Computed values

Calculations on LiFeP3O9 (#19) with HSE yield a calculated minimum vertical gap between the valence and conduction bands of 4.20 eV.